Computed values

When the recoil ejection of Cl from the surface of clean Cu(110) surface after addition of 11.2 Cl/nm² (kick along the outward normal to the Cl atom, which has 2 Cl-Cu bonds to the surface and is outermost, 0.72 nm² cell at 0 K) is calculated with r2SCAN molecular dynamics (remark: not checked against measurements), the outward kinetic energy left to the Cl once it has escaped (estimated after a recoil of 4.817 eV) is 0.37 eV and the outward kinetic energy left to the Cl once it has escaped (estimated after a recoil of 5.228 eV) is 1.00 eV.